HSE run on ZnSbAs [P3m1] finished: calculated E_g = 0.00 eV
QSGW run on Mg2Si2P3Sb [C2], fixed Mg2Si2P3As cell finished: calculated direct gap E_g,dir = 1.615 eV
WC run on Mg2Sn2SSe3 [Pmm2] finished: calculated E_g = 0.52 eV
HSE run on Ba2NiGe [R3m] finished: calculated E_g = 0.00 eV
GGA-PBEsol run on BaAs2Bi [C2/m] finished: heat of formation = -0.52 eV atom⁻¹
r2SCAN+D3(BJ)-ATM run on Cs2K2OIBr [I4mm] finished: cell volume per atom = 37.4 Å³/atom
GGA-PBEsol run on Hf2Mo [I4/mmm], on the lattice of Ti2Mo finished: softest optical mode frequency at q = 0 (negative if unstable) = 118.7 cm⁻¹
mBEEF run on HfRhPdZn [I-4m2] finished: cell volume per atom = 15.2 Å³/atom
PBEsol+DMFT run on NbCu4 [I4/m] finished: largest persistent d-electron local moment in the paramagnet = 0.276 μB, largest unscreened (instantaneous) d-shell local moment = 1.799 μB, quasiparticle mass enhancement 1/Z = 1.145
GGA-PBEsol run on Cs2GaCl5 [I4mm] finished: elastic constant C33 = 17.39 GPa, elastic constant C44 = 7.20 GPa, isotropic Poisson ratio (VRH) = 0.305, aggregate compressional wave velocity V_P = 2.345 km/s, transverse wave speed c_T in a polycrystalline solid = 1.241 km/s, θ_D from elastic constants = 128.2 K
WC run on NiSn [P63/mmc], +1.5% [0001] uniaxial strain, lateral dimensions fixed finished: electronic DOS in a window of about ±0.2 eV centered on the Fermi energy = 0.535 states/eV per atom, average Fermi velocity = 6.809 10⁵ m/s
r²SCAN run on AlN [P42/mnm], uniaxial [110] strain of +1.5% finished: a-axis length = 5.317 Å, cell parameter along the c axis = 3.087 Å, mass density = 3.121 g/cm³, nearest-neighbor distance averaged over all atoms = 1.866 Å, shortest N–neighbor distance in the first coordination shell = 1.861 Å, distance from nitrogen to the furthest atom in its first coordination sphere = 1.918 Å; vs observed: unstrained AlN (phase not stated): density 3.26 g/cm³ (298 K, hexagonal)